DFT results

gaseous C6H5I, name: iodobenzene / ωB97X-D3(BJ) / bond length between C and I 2.083 Å / C–C bond distance 1.389 Å / bond length between C and H 1.083 Å
uncovered (111) face of iridium, surface Ir atom (bonded to 9 Ir, and to W of the adsorbate; level with the adsorbate-free surface's top heavy atom; one of 3 alike) beside the adsorbed product of the step W(CO)5* → W(CO)4* + CO* (earlier: W(CO)6 dissociates at its bond to CO), adsorption density 0.98 nm⁻² / r²SCAN on r²SCAN+rVV10 geometries (remark: the product may have lower forms) / net Bader charge of the iridium atom in the ground state -0.20 e / Bader charge on Ir in the core-hole state, including the charge of the hole -0.35 e / initial-state ΔBE(Ir 4f7/2) range across like atoms (max − min) 0.15 eV